Simulation summary

r2SCAN+U predicts that NiScTeO6 in P42nm has a first moment of the normalized phonon density of states of 390 cm^-1, a Debye temperature from the mean phonon frequency of 747 K, a largest frequency gap in the phonon band structure of 24 cm^-1, an E_ZPE of 72.4 meV atom⁻¹ and a cv at 298 K of 0.505 J/g·K.
r2SCAN+rVV10 predicts that SrYCuTe2Se in Cmcm has a strontium phonon band centre of 97 cm^-1, an yttrium phonon band centre of 137 cm^-1, a copper phonon band centre of 103 cm^-1, a tellurium phonon band centre of 104 cm^-1 and a selenium phonon band centre of 141 cm^-1.